hybrid DFT (HSE06) run on quartz (SiO2) (P3221), lithium–vacancy defect pair (Li(i)–Va(Si)), charge -2, spin 1/2, about C1 symmetry, nucleus: Li with 4 O at 1.79 to 1.89 Å, part of the defect, 1.89 Å from the atom with the most spin (remark: HSE06, which gave the structure, may spread the hole too far) finished: p-orbital spin population in the atom's PAW sphere = -0.001 electrons